DFT (r2SCAN) gives hcp Ru asymmetric 70° GB (10 -6 -4 1)/(8 -6 -2 -9) with interstitial O (MLIP stability rank 100/137 (rank 1 most stable), solute coverage 0.99 atoms/nm²) a minimum O–Ru separation of 1.99 angstrom, a Bader charge of the O solute of -0.99 e and a V_Vor of solute O of 11.1 Å3.